Simulation summary

Calculations on Ba(OH)2 in P-3m1 with GLLB-SC yield a calculated difference between the direct and fundamental band gaps (GLLB-SC) of 0.15 eV.